formula, case, functional, remark, result
an O vacancy with added F near the interface of amorphous HfO2 on amorphous InGa3Zn2O8, 0.2 Å into the amorphous HfO2 from interface 1, HSE06 hybrid DFT, one site in one model; includes a wider rearrangement of the stack; a lower structure may be missing; not checked against measurements, "binding energy of F relative to interstitial F at 4.0 Å into the amorphous HfO₂, positive for bound, EF at the a-InGa₃Zn₂O₈ VBM -2.34 eV; energy to release F to an interstitial site 4.0 Å into amorphous HfO₂, Fermi level at mid-gap of amorphous InGa₃Zn₂O₈ 0.52 eV; F binding energy relative to interstitial F 4.0 Å into a-HfO₂, positive if bound, EF at the CBM of a-InGa₃Zn₂O₈ 0.70 eV"
an O vacancy with added F near the interface of La-doped HfO2/SiO2 on Si(001), "0.2 Å into the amorphous HfO2 from interface 2, the first interface of SiO2 with HfO2", r2SCAN meta-GGA, one site in one model; includes a wider rearrangement of the stack; a lower structure may be missing; not checked against measurements, binding energy (positive if bound) relative to interstitial F 4.0 Å into the amorphous HfO2 (Fermi level at the VBM of Si) 0.48 eV; binding energy (positive if bound) relative to interstitial F 4.0 Å into the amorphous HfO2 (Fermi level at mid-gap of Si) 0.48 eV; binding energy (positive if bound) relative to interstitial F 4.0 Å into the amorphous HfO2 (Fermi level at the CBM of Si) 0.48 eV